[r2SCAN+U+rVV10 shifted to the HSE06 gap] KAlVBr6 [P-31c]: direct optical absorption onset E_onset at 1 μm⁻¹ = 3.85 eV, calculated absorption onset energy minus bandgap = 0.24 eV, direct optical absorption onset E_onset at 10 μm⁻¹ = 4.02 eV, coefficient of direct absorption for 589 nm light = 0.00 per μm, theoretical maximum power conversion efficiency of a 0.5 μm thick solar cell from direct absorption = 0.2 %
[r2SCAN+U shifted to the HSE06 gap] Fr2NaCoF6 [C2/m]: direct optical absorption onset E_onset at 1 μm⁻¹ = 4.44 eV, calculated absorption onset energy minus bandgap = 0.47 eV, direct optical absorption onset E_onset at 10 μm⁻¹ = 5.01 eV, coefficient of direct absorption for 589 nm light = 0.00 per μm, theoretical maximum power conversion efficiency of a 0.5 μm thick solar cell from direct absorption = 0.0 %
[r2SCAN shifted to the HSE06 gap] cesium scandium fluoride (CsSc2F7) [#65]: direct optical absorption onset E_onset at 1 μm⁻¹ = 8.56 eV, calculated absorption onset energy minus bandgap = 0.63 eV, direct optical absorption onset E_onset at 10 μm⁻¹ = 8.99 eV, coefficient of direct absorption for 589 nm light = 0.00 per μm, theoretical maximum power conversion efficiency of a 0.5 μm thick solar cell from direct absorption = 0.0 %
[r2SCAN+rVV10 shifted to the HSE06 gap] Ag2TeO3 [C2/m]: direct optical absorption onset E_onset at 1 μm⁻¹ = 3.32 eV, calculated absorption onset energy minus bandgap = 0.20 eV, direct optical absorption onset E_onset at 10 μm⁻¹ = 3.74 eV, coefficient of direct absorption for 589 nm light = 0.00 per μm, theoretical maximum power conversion efficiency of a 0.5 μm thick solar cell from direct absorption = 2.0 %
[r2SCAN+U shifted to the HSE06 gap] copper zinc nickel fluoride (CuZnNiF6) [#102]: direct optical absorption onset E_onset at 1 μm⁻¹ = 4.41 eV, calculated absorption onset energy minus bandgap = 0.35 eV, direct optical absorption onset E_onset at 10 μm⁻¹ = 6.11 eV, coefficient of direct absorption for 589 nm light = 0.00 per μm, theoretical maximum power conversion efficiency of a 0.5 μm thick solar cell from direct absorption = 0.0 %
[r2SCAN+rVV10 shifted to the HSE06 gap] thallium thulium indium bromide (Tl2TmInBr6) [#146] (remark: 4f levels left out): direct optical absorption onset E_onset at 1 μm⁻¹ = 3.50 eV, calculated absorption onset energy minus bandgap = 0.17 eV, direct optical absorption onset E_onset at 10 μm⁻¹ = 3.74 eV, coefficient of direct absorption for 589 nm light = 0.00 per μm, theoretical maximum power conversion efficiency of a 0.5 μm thick solar cell from direct absorption = 1.4 %
[r2SCAN+rVV10 shifted to the HSE06 gap] barium beryllium bromide (BaBeBr4) [#52]: direct optical absorption onset E_onset at 1 μm⁻¹ = 6.15 eV, calculated absorption onset energy minus bandgap = 0.37 eV, direct optical absorption onset E_onset at 10 μm⁻¹ = 6.56 eV, coefficient of direct absorption for 589 nm light = 0.00 per μm, theoretical maximum power conversion efficiency of a 0.5 μm thick solar cell from direct absorption = 0.0 %
[r2SCAN+U shifted to the HSE06 gap] PbMn3(CO3)4 [#155]: direct optical absorption onset E_onset at 1 μm⁻¹ = 5.26 eV, calculated absorption onset energy minus bandgap = 0.24 eV, direct optical absorption onset E_onset at 10 μm⁻¹ = 5.70 eV, coefficient of direct absorption for 589 nm light = 0.00 per μm, theoretical maximum power conversion efficiency of a 0.5 μm thick solar cell from direct absorption = 0.0 %